{"compound": "IrF3/Ir(111) adsorption system", "method": "detailed balance with unit sticking on rev-vdW-DF2", "remark": "this method missed its lab check on binding energies", "base-10 logarithm of the desorption rate constant in s⁻¹ at 200 °C": -26.1, "base-10 logarithm of the desorption rate constant in s⁻¹ at 300 °C": -18.4, "base-10 logarithm of the desorption rate constant in s⁻¹ at 400 °C": -13.0}
{"compound": "OsMo2B2", "space_group": "Pnnm, #58", "system": "lattice parameters ordered b > a > c", "method": "r2SCAN", "lattice parameter along the a axis [Å]": 7.538, "unit-cell edge length b [Å]": 9.604, "c-axis length [Å]": 3.065}
{"compound": "non-crystalline In–Ga–Zn oxide with [In]:[Ga]:[Zn] = 1:3:6", "system": "H atom (neighbours Zn at 1.57 Å (which has 3 O), Zn at 1.72 Å (3 O); nearest O at 2.89 and 2.90 Å) at an O vacancy holding two H (charge 0; as two H on metals; the missing O was bonded to 1 Ga and 3 Zn; nearest metals Zn at 2.0 Å, Zn at 2.1 Å, Ga at 2.6 Å, Zn at 2.8 Å and Zn at 3.3 Å)", "method": "r2SCAN", "remark": "such values missed their lab check, which had only other elements; a learned potential made the glass", "²H quadrupole coupling constant C_Q [MHz]": 0.067, "electric field gradient asymmetry parameter": 0.51}
{"compound": "Ca-Hf co-doped h-BN-like Al0.67Sc0.33N (2.08% Ca, 2.08% Hf of cation sites), constrained to be planar", "system": "relaxed lattice parameters and positions (zero stress), one Al30Sc16HfCaN48 SQS, no configurational averaging", "method": "HSE06 on r²SCAN+rVV10 geometries", "remark": "this method missed its lab check", "calculated band-gap energy (counting any defect levels) [eV]": 2.7}
{"compound": "slab model of the monoclinic HfO2 (-101) surface (P21/c, free-standing, 8 cation layers)", "system": "oxygen replaced with nitrogen on both faces, 1 × (3 out, 2 in) per face per 35 Å² cell", "method": "r²SCAN+rVV10", "remark": "not checked against measurements; the k-mesh can miss a band edge", "EA (bulk band edge, mean of both faces) [eV]": 2.46}
{"compound": "lone Mo adatom on 3% biaxially compressed Cu(100)", "method": "r²SCAN+rVV10", "remark": "not checked against measurements", "adatom migration barrier for hopping in the most favorable direction [eV]": 0.374}
{"compound": "bare (100)-oriented Si surface reconstructed into a p(2×2) pattern of tilted dimers", "system": "reaction Ge2H6 → GeH2(GeH3)* + H*, 1.18 nm² supercell", "method": "r²SCAN+rVV10", "length of the Ge-Si bond created by the reaction, measured in the product [Å]": 2.39, "length of the H-Si bond created by the reaction, measured in the product [Å]": 1.50}
{"compound": "diamond-cubic germanium", "system": "N on a lattice site, experimental lattice constants, q = -1", "method": "r2SCAN", "remark": "such values missed their lab check; one k-point can split like atoms by about 0.3 eV", "initial-state EB(defective) − EB(pristine) for Ge 2p, averaged over 3 atoms 4.7 Å from the defect center [eV]": -0.46}